DFT results

According to r2SCAN, Ba5Ca (space group P4/mmm) has a density of states N(E) averaged over approximately E_F ± 0.4 eV of 1.428 states/eV per atom.